First-principles data

r2SCAN+rVV10 run on half-Heusler NdPdBi (remark: without LO-TO splitting) finished: highest Γ-point phonon frequency = 141 1/cm
r²SCAN run on potassium niobium fluoride (KNbF6) (P42/mcm) (remark: has imaginary modes; without LO-TO splitting) finished: highest Γ-point phonon frequency = 688 1/cm